Calculated properties

a shorted capacitor of polar (Pca21) Hf0.5Zr0.5O2 (111) between Ru(0001) electrodes, 6 cation planes thick, ordered alloy, hcp Ru strained to fit the film, abrupt single-domain model, polarization counted from cubic fluorite, with Sn in place of all the outermost cations at its top interface, polarized away from the top interface | PBEsol on r2SCAN+rVV10 geometries (remark: not checked against measurements; the film became distorted at an interface) | n-type Schottky barrier shift at the top interface with respect to the stoichiometric case: 0.63 eV
amorphous gallium-zinc oxide (5:1 Ga:Zn), Ga atom (bonded to 4 O; 3.82 Å from the defect) at interstitial H (charge +1; as a hydroxyl; nearest metals Ga at 2.4 Å, Zn at 2.5 Å, Ga at 3.0 Å, Ga at 3.1 Å and Ga at 3.2 Å) | LAK on r2SCAN geometries (remark: such values missed their lab check; a learned potential made the glass; the sign means little, as η is near 1) | ⁷¹Ga C_Q: 16.8 MHz
amorphous multicomponent oxide with In, Ga and Zn cations in a mole ratio of 1:4:1, Ga atom (bonded to 5 O; 2.80 Å from the defect) at interstitial H (charge +1; as a hydroxyl; nearest metals Ga at 2.5 Å, Ga at 2.5 Å, Ga at 2.8 Å, Ga at 2.8 Å and In at 3.0 Å) | HSE06 on r2SCAN geometries (remark: such values missed their lab check; a learned potential made the glass) | ⁷¹Ga C_Q: -9.8 MHz
amorphous multicomponent oxide with In, Ga and Zn cations in a mole ratio of 10:1:1, In atom (neighbours O at 2.05, 2.09, 2.11, 2.16 and 2.24 Å; nearest metal In at 3.13 Å; 3.68 Å from the defect) at an O vacancy (charge +2; the missing O was bonded to 3 In and 1 Ga; nearest metals Ga at 2.0 Å, In at 2.3 Å, In at 2.4 Å, In at 2.9 Å and In at 3.5 Å) | HSE06 on r2SCAN geometries (remark: such values missed their lab check, which had only other elements; a learned potential made the glass; includes a lasting rearrangement of the glass) | nuclear quadrupole interaction constant C_Q(¹¹⁵In): 284 MHz | electric field gradient asymmetry parameter: 0.65
cubic aluminium arsenide (AlAs) (space group F-43m, #216), [100] compression with full transverse and shear relaxation | r²SCAN (remark: on a k-mesh that may miss the band edges) | calculated Eg under 0% compression: 1.81 eV | calculated Eg under 0.8% compression: 1.73 eV | calculated Eg under 2% compression: 1.62 eV | calculated Eg under 4% compression: 1.44 eV | calculated Eg under 6% compression: 1.27 eV | calculated Eg under 8% compression: 1.11 eV
perovskite-type NaTaO3, film with +2% biaxial strain in the (111) plane, P21/c symmetry, pseudocubic frame with a ≤ b ≤ c, single-domain state at constant strain and 0 K | GGA-PBEsol (remark: the same calculation in r2SCAN+rVV10 missed its lab check; a very soft mode makes the permittivity uncertain normal to the film; the soft mode is very sensitive to the pseudopotentials) | directionally averaged static relative permittivity εr: 560 | out-of-plane ε(0): 292 | static εr (E ∥ a): 473 | static κ along the b axis: 473 | zero-frequency relative permittivity for E ∥ c: 750
amorphous multicomponent oxide with In, Ga and Zn cations in a mole ratio of 1:2:1, Ga atom (bonded to 4 O; to 5 O without the defect; 2.35 Å from the defect) at an O vacancy (charge +2; the missing O was bonded to 1 In and 2 Ga; nearest metals Ga at 2.1 Å, Ga at 2.3 Å, In at 3.2 Å, In at 3.4 Å and Ga at 3.5 Å) | r²SCAN (remark: such values missed their lab check; a learned potential made the glass; the structure isn't a minimum in HSE06; includes a lasting rearrangement of the glass) | ⁷¹Ga C_Q: 34.5 MHz | electric field gradient asymmetry parameter: 0.66
germanium (space group Fd-3m) substitutionally doped with oxygen to 6.8×10²⁰ atoms/cm³ (1.56 atomic percent), periodic array of neutral dopants, at the undoped r2SCAN lattice, site symmetry mm2, no spin-orbit coupling, conduction band edge taken at L | LAK on r2SCAN geometries (remark: not checked against measurements; another form is close in energy, and other methods may prefer it; one dopant per cell can't show mixed charge states) | number of mobile carriers per dopant in the bands of the host: 0.00
cubic yttrium sesquioxide (space group Ia-3, #206), complex formed by an O vacancy defect and O-site F, charge 0, spin 1/2, about C1 symmetry, nucleus: Y with 5 O at 2.27 to 2.32 Å, 4.05 Å from the atom with the most spin | PBEsol on HSE06 geometries | spin-up minus spin-down electron count in the atom's Voronoi cell: 0.093 electrons
3C-carborundum, Si-site W, defect conc. 1E20/cm³, zero charge, 2 unpaired e⁻ | PBEsol (partly with r2SCAN force constants) + T-matrix and Boltzmann transport (remark: the same calculation in r2SCAN missed its lab check; leaves out scattering by the defect's spin or reorientation; from a small supercell, whose images affect the defect strongly; the force constants are rough; sensitive to a small gap between the defect's levels) | avg. phonon-defect scattering rate (ΔM only, f = 2 THz): 3.9 ns⁻¹ | avg. phonon-defect scattering rate (ΔM only, f = 3 THz): 55 ns⁻¹ | avg. phonon-defect scattering rate (ΔM only, f = 4 THz): 720 ns⁻¹ | avg. phonon-defect scattering rate (ΔM only, f = 6 THz): 120 ns⁻¹ | avg. phonon-defect scattering rate (ΔM only, f = 8 THz): 65 ns⁻¹ | avg. phonon-defect scattering rate (ΔM only, f = 12 THz): 68 ns⁻¹
Si(111) with a monolayer of H (one on each outermost Si atom), etch step (*Si)3Si(CH3) + HCl(g) → (*Si)2SiCl(CH3) + *SiH (HCl breaking the Si-Si back bond), simulation box with 1.15 nm² in-plane area | RPBE//r2SCAN+rVV10 (remark: r2SCAN+rVV10 missed its lab check on barriers; a lower path may exist) | activation energy Ea with respect to the adsorbed reactant state: 2.14 eV | barrier height relative to the separated reactants: 2.17 eV | reverse activation barrier: 1.30 eV | overall energy barrier (largest rise from any state to a later one): 2.17 eV
GaN(0001) at θ(F) = 0.75 ML with respect to top-layer Ga, ligand transfer F* + SiCl4 → Cl* + SiFCl3, which hands Cl to a top Ga atom (originally bonded to 3 N and 3 F), periodic surface cell, 1.40 nm² in area | ωB97M-V//r2SCAN+rVV10 (remark: not checked against measurements; the polar slab has an unscreened field) | reactant adsorption energy before reaction (negative means binding): -1.00 eV | ΔE_rxn (separated reactants → separated products, lowest-energy surface configuration found): -0.99 eV
V_O near the HfO2/Ge(001) interface, 1.2 Å into the amorphous HfO2 from interface 1, the upper (001) face of Ge against HfO2, at a site bonded to 1 Ge + 1 Hf | HSE (remark: one site in one model; this method missed its lab check) | A_iso(73Ge) of the atom with the highest spin population, q = +1: -436.6 MHz
Rh (space group Fm-3m), cleavage through a sheet of Cu on Rh sites in the (111) plane, 4.0 Cu per nm² or 1 per 4 primitive cells of the plane, neutral cell, cut between atomic planes 2.19 Å apart | r²SCAN (remark: r2SCAN probably overstates the clean faces' magnetism) | rigid separation energy in the large-separation limit: 4.367 J m⁻²
amorphous indium-zinc oxide (5:1 In:Zn), In atom (bonded to 5 O; 2.69 Å from the defect) at an O vacancy holding two H (charge +2; as one H on metal and a hydroxyl; the missing O was bonded to 3 In; nearest metals In at 1.9 Å, In at 2.2 Å, In at 2.7 Å, In at 3.1 Å and In at 3.3 Å) | LAK on r2SCAN geometries (remark: such values missed their lab check, which had only other elements; a learned potential made the glass) | nuclear quadrupole interaction constant C_Q(¹¹⁵In): 189 MHz
bond scission in MoI4* yielding MoI3* + I* on Si-terminated Mo3Si(110) after adsorption of an additional 8.9 Si atoms nm⁻², slab area 1.35 × 10⁻¹⁴ cm² per cell | harmonic transition-state theory on rev-vdW-DF2 (remark: this method missed its lab check on clean surfaces' barriers; may be too fast, as any rise to the separated fragments isn't counted) | log₁₀ of the forward rate constant kf (s⁻¹) at 200 °C: 10.9 | log₁₀ of the forward rate constant kf (s⁻¹) at 300 °C: 11.2 | log₁₀ of the forward rate constant kf (s⁻¹) at 400 °C: 11.3 | base-10 logarithm of the reactive sticking coefficient at 300 °C: 0.0
amorphous multicomponent oxide with In, Ga and Zn cations in a mole ratio of 3:2:1, O atom (bonded to 1 In, 1 Ga and 2 Zn; 2.68 Å from the defect) at an O vacancy holding one H (charge +1; as H on metal; the missing O was bonded to 1 In, 1 Ga and 2 Zn; nearest metals In at 2.0 Å, Zn at 2.1 Å, Zn at 2.3 Å, Ga at 2.5 Å and In at 3.6 Å) | r²SCAN (remark: such values missed their lab check; a learned potential made the glass; includes a lasting rearrangement of the glass) | ¹⁷O quadrupole coupling C_Q (eQV_zz/h): -3.99 MHz | electric field gradient asymmetry parameter: 0.48
baddeleyite-type hafnium(IV) oxide, complex formed by Hf-site Al and Hf-site Al, spin state with total moment 1 μB for defect charge +1 and 0 μB for defect charge 0 | HISS (remark: the same atoms are lower as another defect; such values missed their lab check) | emission FWHM at 0 K for electron capture in charge state +1: 0.59 eV
SiO2(101) (α-cristobalite, single SiOH: 4.9 nm⁻²), W atom (in F4H3N2W; bonded to 4 F and 2 N, and to O of the surface) of the adsorbed product of the step O-WF5* + N2H4 → O-WF4(NHNH2)* + HF (earlier: WF6 binds at O-H and loses F as HF), 0.61 nm⁻² coverage | PBEsol ΔSCF on r2SCAN+rVV10 geometries (remark: not checked against measurements; the product may have lower forms; less sure, as electrons probably drifted into a level that the hole pulls down; less sure for a transition metal in a compound) | W 4f7/2 binding energy shift relative to W bonded to 6 F in gas-phase WF6: -3.23 eV
reaction Pt(CH3)3Cp(g) + 2 CH3CH2OH(g) → Pt(s) + CpH(g) + 2 CH3CHO(g) + 3 CH4(g) | r2SCAN+rVV10//rev-vdW-DF2 (remark: this method missed its lab check, putting depositions too far uphill) | reaction energy from total electronic energies: -1.45 eV | thermodynamic driving force as ΔG of reaction at 200 °C, each gas at 1 bar: -3.65 eV | thermodynamic driving force as ΔG of reaction at 300 °C, each gas at 1 bar: -4.04 eV | thermodynamic driving force as ΔG of reaction at 400 °C, each gas at 1 bar: -4.42 eV
amorphous indium-zinc oxide (1:2 In:Zn), O atom (bonded to 1 In and 3 Zn; 3.23 Å from the defect) at an O vacancy holding one H (charge -1; as H on metal; the missing O was bonded to 1 In and 3 Zn; nearest metals Zn at 1.9 Å, Zn at 2.1 Å, In at 2.3 Å, Zn at 2.4 Å and Zn at 2.8 Å) | r²SCAN (remark: such values missed their lab check; a learned potential made the glass; it may ionize in a larger cell; metals trap two of the electrons, and in HSE06 such forms are almost never as stable as charge +1) | ¹⁷O quadrupole coupling C_Q (eQV_zz/h): -2.49 MHz | electric field gradient asymmetry parameter: 0.86
hydroxylated (0001) surface of wurtzite ZnO with 5.6 bridging OH groups per nm², surface Zn atom (bonded to 3 O, and to N of the adsorbate; 1.0 Å below the adsorbate-free surface's top heavy atom) beside intact adsorbed HfCp(NMe2)3, 0.92 nm⁻² coverage | PBEsol ΔSCF on r2SCAN+rVV10 geometries (remark: its lab check passed, but had no case like this; the slab has an unscreened polarization field; partly dissociated, with a bond stretched by over 18%; the slab's own field lowers the top's lines by roughly 0.2 eV against the substrate's; a bond of the surface opens; less sure, as electrons probably drifted into a level that the hole pulls down) | ΔBE(Zn 2p3/2) vs. the substrate peak: 0.03 eV
Ni(EtCp)2 adsorbed on Al-terminated NiAl(100) | rev-vdW-DF2 | d_min(C–Al), adsorbate C to surface Al: 2.05 angstrom | longest C-C bond length in the adsorbate: 1.55 angstrom | longest Ni–C bond in the adsorbed species: 2.16 angstrom
SiH3N(CH3)2 adsorbate on a tetragonal WSi2(112) slab with Si termination and a pre-existing W adlayer of 18.5 atoms nm⁻², slab area 1.24 × 10⁻¹⁴ cm² per cell | r2SCAN+rVV10//rev-vdW-DF2 (remark: the same calculation in rev-vdW-DF2 missed its lab check on clean surfaces; a pose with a barely broken bond is lower; an adsorbed state may be short-lived; it may split as it lands; the layer is metastable) | adsorption energy E_ads (negative = bound): -4.46 eV